Calculated properties

Calculations on an O atom (of a hydroxyl; neighbours Ga at 2.02 Å (which has 5 O), In at 2.28 Å (6 O), In at 2.33 Å (5 O); H at 0.983 Å; 0.98 Å from the defect) at interstitial H (charge +1; as a hydroxyl; nearest metals In at 2.5 Å, In at 2.7 Å, In at 2.7 Å, Ga at 2.7 Å and Ga at 2.8 Å) in InGaZnO₄ in the amorphous state (spectrum broadened by 1 eV, photon energies calibrated using the experimental ZnO peak) with r2SCAN with a full core hole (remark: such values missed their lab check; a learned potential made the glass) yield an O K-edge XANES onset energy at σ = 0.25 Mb of 533.42 eV, an O K-edge XAS intensity-weighted average energy (IWAE, 528–548 eV) of 539.40 eV, an energy of the 1st of 4 peaks in the oxygen K-edge X-ray absorption spectrum of 534.9 eV, an absorption peak position E_peak at the O K edge (peak 2 of 4) of 536.8 eV, an O K-edge absorption peak energy (3rd of 4 peaks) of 538.8 eV and a photon energy of the 4th of 4 absorption maxima at the oxygen K edge of 543.5 eV.